First-principles data

Calculations on the C_B–O_N center in BN (F-43m, No. 216) (charge 0, C3v symmetry, atom: the defect's C, with 3 N as neighbours) with DFT (r2SCAN) yield an on-site force constant along the stiffest axis (all other atoms fixed) of 46.0 eV/Å², an on-site IFC (intermediate axis, other atoms fixed) of 45.7 eV/Å² and an on-site force constant along the softest direction (all other atoms fixed) of 11.4 eV/Å².

With DFT (r2SCAN), we obtain for B on Al's site next to interstitial N in wurtzite AlN (P63mc) (charge +2, Cs symmetry, atom: the defect's N, with 2 N and 1 B as neighbours) an on-site force constant along the stiffest axis (all other atoms fixed) of 61.2 eV/Å², an on-site IFC (intermediate axis, other atoms fixed) of 27.2 eV/Å² and an on-site force constant along the softest direction (all other atoms fixed) of 7.19 eV/Å².